Computed values

At the r2SCAN and r2SCAN+rVV10 level, wurtzite gallium antimonide in P6_3mc, no. 186 shows a static dielectric constant κ of 15.0. In the lab, GaSb (F-43m) shows a static permittivity of 15 (298 K).
At the r2SCAN and r2SCAN+rVV10 level, S4I2O15 in P1, no. 1 shows a static dielectric constant κ of 8.6.
According to r2SCAN and r2SCAN+rVV10, Mg3Al2Se6 in R3, no. 146 has a static dielectric constant κ of 7.2.
At the r2SCAN and r2SCAN+rVV10 level, MgZnTe2 in P3m1, no. 156 shows a static dielectric constant κ of 8.8.
At the r2SCAN level, HoPtSb in F-43m shows a static dielectric constant κ of 19.6.
At the r2SCAN level, Ba2GeSi3O10 in P21 shows a static dielectric constant κ of 8.0.
At the r2SCAN and r2SCAN+rVV10 level, AgIn4AlSe8 in P-42m, no. 111 shows a static dielectric constant κ of 10.6.
At the r2SCAN and PBEsol level, Gd3NbO7 in P-1, no. 2 shows a static dielectric constant κ of 42.3.
At the r2SCAN and r2SCAN+rVV10 level, KLaGeSe4 in P2_1, no. 4 shows a static dielectric constant κ of 10.7.
At the r2SCAN level, CdZnSi2P4 in I-4 shows a static dielectric constant κ of 11.8.
At the r2SCAN level, Mg2ScO2(BO3) in Pbam, no. 55 shows a static dielectric constant κ of 10.7.
According to r2SCAN and HSE06, BaCu2(PO4)2 in P-1 has a static dielectric constant κ of 7.9.
At the r2SCAN level, SrLa4Al4TiO15 in Cmmm shows a static dielectric constant κ of 36.9. Experiment gives Sr0.2La0.8Ti0.2Al0.8O3 (alloy) a static permittivity of 26.7 (at microwave frequencies).
According to PBEsol+U, Sr3NiIrO6 in R-3c, no. 167 has a static dielectric constant κ of 14.9.
According to r2SCAN and r2SCAN+rVV10, Sn2Sb2Te5 in P-3m1, no. 164 has a static dielectric constant κ of 432.0.
According to r2SCAN, SrCrO4 (strontium chromate) in I4_1/a, no. 88 has a static dielectric constant κ of 10.7.
According to r2SCAN, Ca2InAlO5 in Cmc21 has a static dielectric constant κ of 14.2.
According to r2SCAN+U and HSE06, SrMgCoF6 in P-31c, no. 163 has a static dielectric constant κ of 6.2.
According to r2SCAN, K2PtC2 in P-3m1, no. 164 has a static dielectric constant κ of 11.2.
According to r2SCAN+U and PBEsol+U, ErCu3Fe4O12 in Im-3, no. 204 has a static dielectric constant κ of 64.3.
According to r2SCAN, Mg2SnGeP4 in I-4, no. 82 has a static dielectric constant κ of 10.7.
At the r2SCAN and r2SCAN+rVV10 level, K2NiF4-type Cs2CdCl4 in I4/mmm shows a static dielectric constant κ of 6.8.
According to r2SCAN, Sm2Ti2O5S2 in I4/mmm has a static dielectric constant κ of 47.6.
At the r2SCAN and r2SCAN+rVV10 level, Tl6SBr4 in P4/mnc, no. 128 shows a static dielectric constant κ of 19.9.